Relaxed structures from a DFT study of a vacancy of P next to interstitial H in GaP (F-43m)

They can include metastable forms, forms that only their symmetry keeps from distorting, and reference structures, such as a clean host or a free molecule. Many lattices were held, and may come from another functional. Learned potentials proposed many of the starting structures, and made any amorphous part.

A supercell with the defect (32 Ga, 1 H and 31 P atoms, charge +2), relaxed in r2SCAN:
64
Lattice="0 0 10.9039 0 10.9039 0 -10.9039 0 0" pbc="T T T"
Ga -5.452 -0.001 0.001
Ga -8.15 2.715 0.016
Ga -2.711 2.737 0.031
Ga -0.01 5.444 0.035
Ga -5.466 5.471 0.011
Ga -8.172 8.179 0.004
Ga -2.736 8.201 0.015
Ga -10.876 10.879 0.024
P -9.528 1.364 1.365
P -4.087 1.365 1.359
P -6.823 4.102 1.37
P -1.362 4.089 1.381
P -9.54 6.817 1.361
P -4.088 6.82 1.361
P -6.813 9.543 1.361
P -1.347 9.53 1.373
Ga -10.877 2.742 2.714
Ga -5.469 2.719 2.705
Ga -8.198 5.464 2.738
Ga -2.709 5.481 2.716
Ga -10.895 8.164 2.74
Ga -5.456 8.185 2.718
Ga -8.171 10.9 2.725
Ga -2.735 10.889 2.703
P -1.323 1.347 4.07
P -6.815 1.366 4.087
P -9.564 4.1 4.11
P -4.109 4.134 4.065
P -6.82 6.824 4.079
P -1.352 6.802 4.103
P -9.539 9.543 4.087
P -4.088 9.543 4.084
Ga -2.946 2.516 5.205
Ga -8.171 2.748 5.427
Ga -8.197 8.165 5.44
Ga -2.709 8.19 5.422
Ga -5.465 10.893 5.432
Ga -0.063 5.409 5.495
Ga -5.494 5.454 5.451
Ga -0.009 10.868 5.461
H -1.033 4.483 6.421
P -9.517 1.344 6.778
P -4.086 1.359 6.843
P -6.829 4.093 6.811
P -9.564 6.794 6.803
P -4.109 6.84 6.77
P -6.822 9.534 6.802
P -1.361 9.523 6.815
Ga -5.478 2.743 8.161
Ga -8.171 5.477 8.156
Ga -10.877 8.189 8.161
Ga -5.469 8.2 8.186
Ga -8.15 10.888 8.189
Ga -2.71 10.874 8.167
Ga -10.635 2.472 8.432
Ga -2.945 5.698 8.387
P -6.801 1.367 9.537
P -4.086 4.061 9.545
P -6.815 6.817 9.538
P -9.528 9.538 9.54
P -4.087 9.546 9.539
P -1.384 1.343 9.562
P -9.517 4.126 9.56
P -1.324 6.834 9.556

A supercell with the defect (32 Ga, 1 H and 31 P atoms, charge +2), relaxed in HSE06:
64
Lattice="0 0 10.9039 0 10.9039 0 -10.9039 0 0" pbc="T T T"
Ga -8.15 2.715 0.017
Ga -2.711 2.737 0.031
Ga -0.008 5.443 0.037
Ga -5.466 5.469 0.012
Ga -8.172 8.18 0.003
Ga -2.734 8.2 0.016
Ga -10.881 10.88 0.024
Ga -5.453 10.903 0.001
P -9.531 1.364 1.363
P -4.087 1.365 1.358
P -6.823 4.101 1.37
P -1.362 4.089 1.38
P -9.539 6.817 1.361
P -4.088 6.82 1.36
P -6.814 9.544 1.361
P -1.347 9.53 1.374
Ga -10.877 2.743 2.714
Ga -5.469 2.719 2.705
Ga -8.195 5.462 2.739
Ga -2.708 5.482 2.714
Ga -10.894 8.163 2.741
Ga -5.455 8.185 2.719
Ga -8.172 10.901 2.724
Ga -2.734 10.888 2.704
P -1.321 1.346 4.069
P -6.815 1.367 4.087
P -9.564 4.1 4.109
P -4.11 4.136 4.062
P -6.818 6.824 4.08
P -1.352 6.801 4.103
P -9.539 9.543 4.087
P -4.088 9.544 4.084
Ga -2.951 2.511 5.197
Ga -8.17 2.748 5.427
Ga -8.195 8.165 5.441
Ga -2.708 8.19 5.422
Ga -5.466 10.892 5.435
Ga -0.062 5.407 5.496
Ga -5.493 5.452 5.452
Ga -0.008 10.867 5.461
H -1.035 4.48 6.424
P -9.515 1.343 6.776
P -4.087 1.359 6.843
P -6.828 4.093 6.811
P -9.564 6.795 6.803
P -4.11 6.842 6.768
P -6.823 9.534 6.803
P -1.362 9.524 6.815
Ga -5.478 2.742 8.161
Ga -8.17 5.477 8.156
Ga -10.877 8.19 8.16
Ga -5.469 8.199 8.186
Ga -8.151 10.887 8.189
Ga -2.711 10.873 8.167
Ga -10.628 2.468 8.436
Ga -2.95 5.706 8.393
P -6.802 1.367 9.536
P -4.087 4.061 9.545
P -6.815 6.817 9.537
P -9.531 9.541 9.54
P -4.087 9.546 9.539
P -1.386 1.343 9.561
P -9.515 4.127 9.561
P -1.32 6.835 9.558

A supercell with the defect (32 Ga, 1 H and 31 P atoms, charge +2), relaxed in PBEsol:
64
Lattice="0 0 10.9039 0 10.9039 0 -10.9039 0 0" pbc="T T T"
Ga -8.15 2.713 0.017
Ga -2.712 2.737 0.032
Ga -0.009 5.442 0.037
Ga -5.463 5.47 0.008
Ga -8.171 8.179 0.003
Ga -2.736 8.199 0.014
Ga -10.877 10.878 0.026
Ga -5.453 10.903 0.001
P -9.528 1.363 1.366
P -4.088 1.364 1.359
P -6.822 4.101 1.37
P -1.362 4.088 1.383
P -9.539 6.817 1.361
P -4.089 6.82 1.36
P -6.813 9.543 1.361
P -1.347 9.53 1.374
Ga -10.877 2.741 2.715
Ga -5.468 2.718 2.706
Ga -8.196 5.464 2.738
Ga -2.71 5.483 2.714
Ga -10.894 8.165 2.739
Ga -5.455 8.186 2.718
Ga -8.171 10.901 2.725
Ga -2.736 10.89 2.705
P -1.32 1.345 4.07
P -6.815 1.367 4.088
P -9.566 4.102 4.11
P -4.112 4.137 4.062
P -6.819 6.825 4.079
P -1.352 6.805 4.099
P -9.539 9.543 4.087
P -4.089 9.544 4.084
Ga -2.938 2.526 5.209
Ga -8.171 2.749 5.428
Ga -8.196 8.166 5.44
Ga -2.71 8.19 5.421
Ga -5.463 10.896 5.434
Ga -0.068 5.412 5.492
Ga -5.494 5.453 5.451
Ga -0.009 10.867 5.462
H -1.066 4.491 6.413
P -9.513 1.34 6.776
P -4.084 1.359 6.844
P -6.829 4.093 6.812
P -9.566 6.794 6.802
P -4.112 6.842 6.767
P -6.822 9.534 6.802
P -1.362 9.521 6.816
Ga -5.477 2.742 8.162
Ga -8.172 5.476 8.155
Ga -10.877 8.189 8.163
Ga -5.468 8.198 8.186
Ga -8.15 10.887 8.191
Ga -2.712 10.872 8.167
Ga -10.625 2.46 8.444
Ga -2.938 5.695 8.378
P -6.801 1.366 9.537
P -4.084 4.06 9.545
P -6.815 6.816 9.537
P -9.528 9.538 9.541
P -4.087 9.545 9.539
P -1.387 1.336 9.568
P -9.513 4.128 9.564
P -1.32 6.834 9.559

A supercell with the defect (32 Ga, 1 H and 31 P atoms, charge +2), relaxed in RPBE:
64
Lattice="0 0 10.9039 0 10.9039 0 -10.9039 0 0" pbc="T T T"
Ga -5.452 -0.001 0.001
Ga -8.152 2.717 0.013
Ga -2.712 2.738 0.031
Ga -0.009 5.442 0.037
Ga -5.46 5.468 0.005
Ga -8.171 8.18 0.002
Ga -2.731 8.197 0.007
Ga -10.88 10.883 0.021
P -9.528 1.365 1.363
P -4.086 1.366 1.359
P -6.821 4.101 1.374
P -1.363 4.088 1.383
P -9.538 6.816 1.36
P -4.087 6.824 1.355
P -6.814 9.544 1.36
P -1.345 9.529 1.375
Ga -10.875 2.742 2.715
Ga -5.462 2.719 2.711
Ga -8.201 5.464 2.744
Ga -2.711 5.487 2.713
Ga -10.892 8.16 2.743
Ga -5.454 8.187 2.717
Ga -8.171 10.902 2.724
Ga -2.731 10.897 2.707
P -6.814 1.367 4.089
P -1.317 1.353 4.077
P -9.577 4.103 4.121
P -4.103 4.139 4.068
P -6.818 6.825 4.079
P -1.35 6.795 4.109
P -9.538 9.544 4.087
P -4.087 9.549 4.08
Ga -2.909 2.554 5.239
Ga -8.171 2.751 5.425
Ga -8.201 8.16 5.44
Ga -2.711 8.191 5.417
Ga -5.46 10.899 5.436
Ga -0.098 5.382 5.522
Ga -5.492 5.453 5.45
Ga -0.01 10.867 5.461
H -1.102 4.456 6.448
P -9.518 1.346 6.772
P -4.079 1.366 6.846
P -6.828 4.092 6.812
P -9.577 6.783 6.8
P -4.103 6.836 6.765
P -6.821 9.53 6.803
P -1.363 9.521 6.815
Ga -5.476 2.742 8.162
Ga -8.171 5.479 8.153
Ga -10.875 8.189 8.162
Ga -5.462 8.192 8.185
Ga -8.152 10.891 8.187
Ga -2.712 10.873 8.166
Ga -2.909 5.665 8.35
Ga -10.648 2.484 8.42
P -6.801 1.368 9.537
P -4.079 4.058 9.538
P -6.814 6.815 9.537
P -9.528 9.541 9.539
P -4.086 9.545 9.538
P -1.391 1.344 9.559
P -9.518 4.132 9.558
P -1.317 6.827 9.551
